First-principles data

Compound & Space group & System & Method & Remark & Magnetic moment per atom [Bohr magnetons per atom] \\
\hline
CrNi5 (10-10) & No. 189 & 3.7-Å-thick slab & r2SCAN & - & 1.18 \\
GdP & Fm-3m & (110) surface, 10.0 Å film & r2SCAN & - & 3.51 \\
Ti2VO4 (100) & No. 43 & 7.1-Å-thick slab & r2SCAN & doubtful & 0.33 \\
FeOs2RuAl8 & No. 6 & - & HISS & - & 0.23 \\
TiMnCoGe (110) & No. 216 & 6.1-Å-thick slab & PBEsol & - & 0.47 \\
MnFe2Al3 & - & (101) film, about 8 Å thick ({310} on the underlying cubic axes), with Cd for the outermost Al & PBEsol & doubtful & 0.91 \\
WFePt2 (100) & No. 139 & 7.5-Å-thick slab & r2SCAN & - & 0.62 \\
VO2 (010) & No. 2 & 10.0-Å-thick slab & HSE06 & - & 0.33 \\